Calculated properties

With HSE06, we obtain for the (Mg_Si + Si_C) complex in 4H-SiC (P63mc) (4H, charge state -1, spin 1/2, kk configuration on C and Si sites, near-C3v point group) a net spin on all the C atoms of 0.32 electrons, a net spin on all the Mg atoms of 0.08 electrons and a net spin on all the Si atoms of 0.60 electrons.
With HSE06, we obtain for the (Si_C + V_C) complex in C (Fd-3m) (paramagnetic S = 1/2 center, net charge -1, roughly C2h geometry) a net spin on all the C atoms of 0.98 electrons and a net spin on all the Si atoms of 0.02 electrons.